Simulation summary

the Al3Si (100) surface [#221] was studied in r2SCAN, where its surface energy equals 0.9 J m⁻².
the double perovskite Sr2LaBiO6 (001) surface was studied in r2SCAN, where its surface energy equals 1.0 J m⁻².
the ordered Mg1.5Cd0.5Au3 (10-2) surface [#11] was studied in r2SCAN, where its surface energy equals 0.8 J m⁻².
Within r2SCAN, the (100) surface of Ir3Si2 [Pnma] (remark: perhaps lowered by a distortion) is found to have a surface energy of 1.9 J m⁻².
Within r2SCAN, the Ti3C2Se2 (0001) surface [#166] is found to have a surface energy of 0.0 J m⁻².
the Cd2ZnSe3 (130) surface [#44] was studied in r²SCAN+rVV10, where its surface energy equals 0.6 J m⁻².
Within r2SCAN, the (100) surface of KAu2Sn [Pnma] is found to have a surface energy of 0.4 J m⁻².
Within r2SCAN, the ordered Mg0.25Hg0.25Cd0.5Se (110) surface [#121] is found to have a surface energy of 0.4 J m⁻².
the spinel copper thiochromite (311) surface was studied in r2SCAN, where its surface energy equals 0.8 J m⁻².
Within r2SCAN, the (100) surface of GdPdBi [F-43m] is found to have a surface energy of 1.0 J m⁻².
Within r2SCAN, the Hf3Zr2Ge3 (11-22) surface [#193] is found to have a surface energy of 1.8 J m⁻².
the Hf3Pd3Al2 (10-12) surface [#193] was studied in r2SCAN, where its surface energy equals 1.9 J m⁻².